| crystal | space group | system | functional | remark | specific surface energy [J/m²] |
|---|---|---|---|---|---|
| NbWSi<sub>2</sub>C<sub>4</sub> | P3m1 | (11-20) surface, 4.7 Å film | r2SCAN+SOC | doubtful: it includes the strain energy of another functional's geometry | 2.07 |
| SrMg<sub>2</sub>PtIn | I4mm | (100) surface, 8.7 Å film | LDA | doubtful: it includes the strain energy of another functional's geometry | 1.03 |
| CaLa<sub>2</sub>ZrO<sub>6</sub> | R-3 | (11-20) surface, 8.9 Å film | MACE-MPA-0 (machine-learned potential) | - | 0.85 |
| TiMoAl<sub>2</sub> | Imm2 | (100) surface, 12.2 Å film | r2SCAN | - | 2.18 |
| BeAg2SnS4 | I-4 | (100)-oriented surface, 14.1 Å thick layer | PBEsol | - | 0.72 |
| Ti<sub>2</sub>Pt | I4/mmm | (100) surface, 7.8 Å film | HSE06 | doubtful: it includes the strain energy of another functional's geometry | 2.46 |
| Co<sub>8</sub>Au | I4/mmm | (001) surface, 7.1 Å film | HSE06 | doubtful: it includes the strain energy of another functional's geometry | 1.57 |
| In<sub>4</sub>P<sub>2</sub>AsSb | P3m1 | (11-20) surface, 8.6 Å film | PBEsol | - | 0.44 |